Simulation summary

orthorhombic KGaSb (Pmmn) | r2SCAN+rVV10 | product of resistivity and electron mean free path along the least favourable axis 752 ×10⁻¹⁶ Ω m²
AcRe2O8Br (C2/m) | r2SCAN shifted to the HSE06 gap | refractive index in the long-wavelength limit 1.82 | electronic contribution to the dielectric constant 3.32 | refractive index n (λ = 589 nm) 1.87 | long-wavelength Δn 0.068 | birefringence value (Δn) at λ = 589 nm 0.071 | reciprocal dispersive power 24
tetragonal LaGeSi (I-4m2) | r²SCAN | 5d-projected local density of states at the Fermi level per eV per lanthanum atom 0.50 | 4f-projected local density of states at the Fermi level per eV per lanthanum atom 0.16 | 4s-projected local density of states at the Fermi level per eV per germanium atom 0.15 | 4p-projected local density of states at the Fermi level per eV per germanium atom 0.29 | 3p-projected local density of states at the Fermi level per eV per silicon atom 0.28
CsMg2Zn2P3 (Pmmm) | r²SCAN | heat of formation -0.64 eV per atom
triclinic Ca2CoAlO5 (P1) | r2SCAN+U | μ_0M_s 0.33 T
monoclinic Ca2YMoO6 (C2/m) | r2SCAN+U | heat of formation -3.06 eV per atom
tetragonal NaMnP (P4/nmm) | r²SCAN | single-crystal elastic constant C11 109 GPa | single-crystal elastic constant C12 6.5 GPa | single-crystal elastic constant C13 24.6 GPa | single-crystal elastic constant C33 80.1 GPa | single-crystal elastic constant C44 27.1 GPa | single-crystal elastic constant C66 36.8 GPa
Ca2LaZn2 (Cmcm) | r²SCAN | unscreened free-electron (Drude) plasma energy 2.48 eV | smallest principal Drude plasma energy ħω_p 1.38 eV | position of the lowest plasmon resonance 11.07 eV | plasmonic quality factor −ε1/ε2 at 633 nm 0.65 | solar absorptivity of the opaque material 36 % | T_lum (film thickness 10 nm) 37 %
Y2SiAs (Cmcm) | r²SCAN | bulk modulus B0 84 GPa
tetragonal Cs2PBr5 (I4mm) | r2SCAN+rVV10 | heat of formation -1.22 eV per atom
monoclinic C13H22O2 (P21) | HSE | calculated minimum direct energy gap 6.06 eV | calculated energy gap including spin-orbit interaction 6.06 eV
orthorhombic Lu2TiO5 (Pnma) | r²SCAN | single-crystal elastic constant C11 236 GPa | single-crystal elastic constant C12 99.5 GPa | single-crystal elastic constant C13 99.8 GPa | single-crystal elastic constant C22 261 GPa | single-crystal elastic constant C23 129 GPa | single-crystal elastic constant C33 261 GPa